According to r²SCAN, Ni3CuAl4 in Pmmm (on the lattice of Pt3CuAl4) has an average nearest-neighbor distance of 2.618 Å and an average distance from the Ni site to its 14 nearest neighbors of 2.810 Å.
At the optB88-vdW level, Cs2TeCl4Br2 in I4/mmm shows an average volume per atom of 33.6 Å³ per atom.
According to PBEsol+DMFT, Pt3Pd2In in Fddd (at 2.5 GPa) has a long-time d-shell moment in the paramagnet (maximum over sites) of 0.023 μB, a maximum instantaneous local moment of a d shell of 0.706 μB and a m*/m_band of 1.015.
At the OFR2 level, SrCaAu2Ga2 in P-3m1 (-3% uniaxial strain along [0001]) (remark: doubtful: the k-mesh, or the interpolation on it, may be too coarse) shows a density of states within about 0.2 eV of the Fermi energy of 0.531 states/eV per atom.
At the PBEsol+SOC level, NbNi7 in Fm-3m (remark: doubtful) shows a density of states within about 0.2 eV of the Fermi energy of 1.357 states/eV per atom, a maximum atom-resolved spin moment of 0.052 μB and a maximum absolute site-resolved orbital moment m_orb of 0.007 μB.
According to r²SCAN, CsEuTe2 in P63/mmc (+2.4% uniaxial strain along [0001]) has an average volume per atom of 42.9 Å³ per atom.
According to HSE12s, stannite Ag2ZnSiSe4 has a theoretical lowest direct bandgap of 1.624 eV.
At the PBEsol level, Ag2Fe3Ge in R-3m (remark: not the ground state) shows a formation energy per atom of 0.18 eV atom⁻¹.
At the HSE06 level, RuIrAg3Al5 in Cm shows an average volume per atom of 16.8 Å³ per atom.
According to SevenNet-0 (machine-learned potential), MgTi3Fe4 in R-3m has a frequency of the lowest Γ-point optical mode (negative values denote imaginary frequencies) of 104.3 cm⁻¹.
According to r²SCAN, UNiP2 in P4/nmm has a density of states within about 0.2 eV of the Fermi energy of 0.638 states/eV per atom, a near-EF spin polarization of 63.47 % and a maximum atom-resolved spin moment of 1.703 μB.
At the rev-vdW-DF2 level, WHf2S4Se2 in P3m1 shows a formation energy per atom of -1.16 eV atom⁻¹.
According to PBEsol, FeGa6Ge2 in P-62m (on the lattice of FeAl6Ge2) has a bulk modulus K of 100 GPa.
At the PBEsol level, La4In5Te13 in Pbam shows an average volume per atom of 32.4 Å³ per atom.
According to GW (G₀W₀@HSE06), Rb2Ag2HfSe4 in C222 has a theoretical lowest direct bandgap of 3.480 eV.
According to PBEsol, Cd5HgS5Se in Cm has an average volume per atom of 25.5 Å³ per atom.